First-principles data

Rb3CmO4 (P2/c) by HSE06 → theoretical energy band gap 1.73 eV
CaNi2O4 (Cmcm) by HSE06 → theoretical energy band gap 0.00 eV
TiPtSr2O6 (P21/c, #14) by HSE06 → theoretical energy band gap 2.65 eV
Pu2Tl3SbSe6 (C2/m, #12) by HSE06 → theoretical energy band gap 1.33 eV
ZnNa4As2 (R-3m, #166) by HSE06 → theoretical energy band gap 1.21 eV
Mn2Pd3Al (P2/m) by r2SCAN → theoretical energy band gap 0.00 eV
Zn3Cs2GeAs4 (C222, #21) by HSE06 → theoretical energy band gap 0.20 eV
Sn4TeSe4 (I4/m) by HSE06 → theoretical energy band gap 0.00 eV
Pr2MgGe2 (P4/mbm) by r2SCAN (remark: 4f levels left out) → theoretical energy band gap 0.00 eV
AlZnPd4 (Pnma, #62) by r2SCAN → theoretical energy band gap 0.00 eV
C54-TiSi2 by r2SCAN → theoretical energy band gap 0.00 eV [experiment: band gap 0 eV (face-centred orthorhombic, a metal, no gap)]
RuLiRb2Cl6 (P-3m1, #164) by HSE06 → theoretical energy band gap 2.05 eV